ordered Cd₀.₅Zn₀.₅O (11-20) surface (space group P3m1), 6.8 Å film by PBEsol -> surface energy 0.75 J m-2
Ge₂SiC (11-20) surface (space group R3m), 8.8 Å film by LDA -> surface energy 1.07 J m-2